First-principles data

monoclinic double perovskite MnNiLu2O6, couplings: orders-hse06, transition: Curie, tesla: 5; HSE06 fit to orders, Monte Carlo; T_C from J_ij fitted to HSE06 energies of spin configurations 75 K; vs lab value: Curie temperature = 45 K
LiCuO2 (Fd-3m), transition: Curie; HSE06 fit to orders, Monte Carlo; T_C from J_ij fitted to HSE06 energies of spin configurations 284 K
MnF4 (manganese tetrafluoride) (I41md, #109), transition: Curie; HSE06 fit to orders, Monte Carlo; T_C from J_ij fitted to HSE06 energies of spin configurations 9 K
CrVO4 (P41), couplings: orders-hse06, transition: Curie, tesla: 5; HSE06 fit to orders, Monte Carlo; T_C from J_ij fitted to HSE06 energies of spin configurations 17 K
Fe3CoCs3O8 (P1, #1), transition: Curie; HSE06 fit to orders, Monte Carlo (remark: from a doubtful fit); T_C from J_ij fitted to HSE06 energies of spin configurations 889 K